Calculated properties

Compound; Case; Method; Remark; Zr 3d5/2 relative binding energy (substrate line set to zero) [eV]
hydroxylated m-ZrO2(-111) at a bridging OH coverage of 4.5 nm⁻²; "surface Zr atom (bonded to 6 O, and to O of the adsorbate; 1.3 Å below the adsorbate-free surface's top heavy atom) beside intact adsorbed SiMe3(OEt), coverage 0.75 per nm²"; PBEsol ΔSCF on r²SCAN+rVV10 geometries; "its lab check passed, but had no case like this; a bond of the surface opens; less sure for a transition metal in a compound"; 0.39